First-principles data

Compound & Symmetry & Case & Method & Remark & Result \\
\hline
Zr$_{3}$Pt$_{2}$RhZn$_{3}$ & No. 189 & - & OFR2 & - & computed band gap E$_{g}$ 0.00 eV \\
Y$_{2}$NiZnC & No. 123 & - & PBEsol & without LO-TO splitting & maximum zone-center phonon frequency (no LO-TO splitting) 785 cm^-1 \\
IrAl5 & Pmmm & +0.8% biaxial strain in the (010) plane & MGGAC & - & average DOS within approximately ±0.2 eV of the Fermi level 0.335 states/eV per atom \\
LaScS3 & Cmcm & on the lattice of LaYS3 & PBEsol & doubtful & static dielectric constant κ 29.7 \\
SnHg$_{4}$Se$_{5}$ & No. 82 & - & MACE-MPA-0 (machine-learned potential) & - & frequency of the lowest Γ-point optical mode (negative values denote imaginary frequencies) 10.98 cm^-1 \\
magnesium hexafluorostannate (MgSnF$_{6}$) & No. 149 & - & PBEsol & - & bulk modulus K 46 GPa \\
GeSi$_{2}$ & No. 119 & uniaxially strained by +1.2% along [001] & r²SCAN & - & average Poisson strain -0.308 % \\
La$_{2}$SeF$_{2}$Cl$_{2}$ & No. 166 & +2.4% [1$\bar{1}$00] uniaxial strain, lateral dimensions fixed & rVV10 & without LO-TO splitting & maximum zone-center phonon frequency (no LO-TO splitting) 298 cm^-1 \\